Task: estimate the DFT-r2SCAN result for an In atom (bonded to 6 O; to 5 O without the defect; 2.89 Å from the defect) at interstitial H (charge -1; as a hydroxyl; nearest metals Zn at 2.3 Å, Ga at 2.4 Å, Ga at 2.4 Å, In at 2.8 Å and In at 2.9 Å) in amorphous oxide with a metal composition of In:Ga:Zn = 2:2:1 (remark: such values missed their lab check, which had only other elements; a learned potential made the glass; it may ionize in a larger cell; metals trap two of the electrons, and in HSE06 such forms are almost never as stable as charge +1).
Answer: C_Q (e²qQ/h) of ¹¹⁵In -204 MHz and asymmetry parameter η of the electric field gradient tensor 0.49